Calculated properties

HgCdTe2 (R3m), temperature: 300 | a constant relaxation time in r²SCAN with spin-orbit coupling | Seebeck coefficient α (no doping, 300 K): -71 uV/K